Q: What does rev-vdW-DF2//r2SCAN+rVV10 give for the reaction Cu(PMe3)* + Br* → Cu vacancy + CuBr(PMe3)(g) at a top Cu atom (originally bonded to 3 Br) on CuBr(110) (in-plane supercell area: 1.78 nm2) (remark: not checked against measurements; the whole slab distorted, so it may not be the real surface)?
A: The desorption energy of the etch product is 1.52 eV.

Q: What does HSE06-D3(BJ)//r2SCAN+rVV10 give for the reaction In(dmae)* + 2 F* → In vacancy + InF2(dmae)(g) (dmae = 2-dimethylaminoethoxide) at a top In atom (originally bonded to 6 F) on InF3(01-12) (1.17 nm² cell) (remark: not checked against measurements)?
A: The desorption energy of the etch product is 4.80 eV.

Task: estimate the RPBE//r2SCAN+rVV10 result for the reaction Fe(CH3COO)* → Fe(CH3COO)(g) at the added Fe atom (originally bonded to 4 Fe) on Fe(110) with an adatom (1.44 nm² cell) (remark: not checked against measurements; a state may be metastable).
Answer: desorption energy of the etch product 3.52 eV

Task: estimate the ωB97M-V//r2SCAN+rVV10 result for the reaction Hf(acnac)3* + F* → Hf vacancy + HfF(acnac)3(g) (acnac = 4-iminopent-2-en-2-olate) at a top Hf atom (originally bonded to 6 F) on HfF4(100) (1.52 nm² cell) (remark: not checked against measurements; a state may be metastable).
Answer: desorption energy of the etch product 3.66 eV